| Crystal | Case | Functional | Remark | Result |
|---|---|---|---|---|
| amorphous ternary oxide containing indium and gallium in a mole ratio of 1 to 5 | O atom (neighbours Ga at 1.86 Å (which has 4 O), Ga at 1.89 Å (3 O), In at 2.13 Å (6 O); 2.42 Å from the defect) at an O vacancy holding one H (charge -1; as H on metal; the missing O was bonded to 1 In and 2 Ga; nearest metals Ga at 1.4 Å, Ga at 1.6 Å, In at 2.4 Å, Ga at 2.9 Å and Ga at 3.4 Å) | LAK on r2SCAN geometries | such values missed their lab check; a learned potential made the glass; metals trap two of the electrons, and in HSE06 such forms are almost never as stable as charge +1 | quadrupole coupling C_Q of ¹⁷O -5.08 MHz; field-gradient asymmetry η 0.61 |
| amorphous ternary oxide containing indium and gallium in a mole ratio of 2 to 1 | O atom (bonded to 4 In; 3.71 Å from the defect) at an O vacancy holding two H (charge +2; as one H on metal and a hydroxyl; the missing O was bonded to 1 In and 2 Ga; nearest metals Ga at 2.0 Å, Ga at 2.1 Å, In at 2.4 Å, In at 3.0 Å and Ga at 3.7 Å) | LAK on r2SCAN geometries | such values missed their lab check; a learned potential made the glass | quadrupole coupling C_Q of ¹⁷O 1.60 MHz |
| amorphous ternary oxide containing gallium and zinc in a mole ratio of 1 to 2 | O atom (bonded to 1 Ga and 2 Zn; 3.54 Å from the defect) at interstitial H (charge -1; as a hydroxyl; nearest metals Ga at 2.4 Å, Ga at 2.6 Å, Zn at 2.6 Å, Zn at 2.8 Å and Zn at 3.0 Å) | r2SCAN | such values missed their lab check; a learned potential made the glass; metals trap two of the electrons, and in HSE06 such forms are almost never as stable as charge +1 | quadrupole coupling C_Q of ¹⁷O 4.49 MHz; field-gradient asymmetry η 0.44 |
| amorphous Ga-Zn oxide (Ga:Zn = 1:1) | O atom (bonded to 2 Ga and 1 Zn; 2.84 Å from the defect) at an O vacancy holding one H (charge +1; as H on metal; the missing O was bonded to 2 Ga and 1 Zn; nearest metals Ga at 1.6 Å, Ga at 2.0 Å, Zn at 2.5 Å, Zn at 3.1 Å and Zn at 3.3 Å) | LAK on r2SCAN geometries | such values missed their lab check; a learned potential made the glass | quadrupole coupling C_Q of ¹⁷O 3.74 MHz |
| amorphous In-Zn oxide (In:Zn = 2:1) | O atom (bonded to 4 In; 3.52 Å from the defect) at an O vacancy holding two H (charge +2; as one H on metal and a hydroxyl; the missing O was bonded to 2 In and 2 Zn; nearest metals Zn at 2.2 Å, In at 2.2 Å, Zn at 2.3 Å, In at 2.6 Å and In at 2.9 Å) | LAK on r2SCAN geometries | such values missed their lab check; a learned potential made the glass; includes a lasting rearrangement of the glass | quadrupole coupling C_Q of ¹⁷O 1.61 MHz |
| amorphous ternary oxide containing indium and zinc in a mole ratio of 1 to 1 | O atom (bonded to 3 In and 1 Zn at 1.94 to 2.55 Å), non-defective cell, melt-quench realization 5 | HSE06 on r2SCAN geometries | such values missed their lab check; a learned potential made the glass | quadrupole coupling C_Q of ¹⁷O -1.47 MHz |
| a-In–Ga–Zn–O with cation ratio In:Ga:Zn = 1:4:1 | O atom (bonded to 3 Ga at 1.85 to 1.95 Å), non-defective cell, melt-quench realization 7 | HSE06 on r2SCAN geometries | such values missed their lab check; a learned potential made the glass | quadrupole coupling C_Q of ¹⁷O 6.87 MHz |
| amorphous ternary oxide containing indium and zinc in a mole ratio of 5 to 1 | O atom (bonded to 2 In and 2 Zn; 2.70 Å from the defect) at interstitial H (charge -1; as H on metal; nearest metals In at 1.9 Å, In at 2.0 Å, In at 2.8 Å, Zn at 3.0 Å and In at 3.2 Å) | r2SCAN | such values missed their lab check; a learned potential made the glass; usually not the lowest form at this charge; includes a lasting rearrangement of the glass | quadrupole coupling C_Q of ¹⁷O -1.64 MHz; field-gradient asymmetry η 0.75 |